[r²SCAN+U] Zn2W3O8 [P2_13, #198]: calculated bandgap energy = 1.97 eV
[HSE06] La2BiV2O8(PO4) [C2/c]: calculated bandgap energy = 4.10 eV